Computed values

## CaO (calcium oxide)
GW (G0W0 from PBE) results
calculated band-gap energy: 5.9 eV
experiment: band gap 7.0 eV

## YAlN2 (space group P3m1), +2% biaxial strain in the (0001) plane
GW (G0W0 from PBEsol) results
calculated band-gap energy: 2.7 eV

## fluorite CaF₂, +4.5% biaxial strain in (001), no Poisson relaxation
PBE results
calculated band-gap energy: 6.7 eV
experiment: unstrained CaF2 (Fm-3m): band gap 12.0 eV (approximate value)

## wurtzite InN (space group P63mc)
r2SCANh results
calculated band-gap energy: 0.7 eV
experiment: band gap 0.7 eV (approximate)

## ordered Mg₀.₅Zn₀.₅Se (space group P3m1)
HSE06@PBE results
calculated band-gap energy: 2.7 eV

## ordered Ge₀.₂₅Si₀.₇₅ (space group P3m1), (0001) plane strained biaxially by -1.6%
HSE06 results
calculated band-gap energy: 1.0 eV

## ordered Mg₀.₅Zn₀.₅O (space group P6̄m2), (0001) plane strained biaxially by +2%
GW (G0W0 from PBE) results
calculated band-gap energy: 2.8 eV
experiment: Mg0.5Zn0.5O (alloy): band gap 4.5 eV (film)

## Al₃P₂N (space group P3m1)
r²SCAN results
calculated band-gap energy: 0.5 eV

## zinc-blende ZnSe (space group F-43m), at 4 GPa
GLLB-SC results
calculated band-gap energy: 2.7 eV
experiment: ZnSe (cubic, F-43m) at ambient pressure: band gap 2.67 eV (300 K)

## AlBN₂ (space group P4̄m2), (110) plane strained biaxially by -2%
PW91 results
calculated band-gap energy: 2.9 eV

## Nb2Mo3 (space group R-3m)
r²SCAN results
calculated band-gap energy: 0.0 eV

## B2 ScCu, at the lattice parameters of ScPt
PBE results
calculated band-gap energy: 0.0 eV
experiment: unstrained ScCu (CsCl type, Pm-3m): band gap 0 eV (a metal, no gap)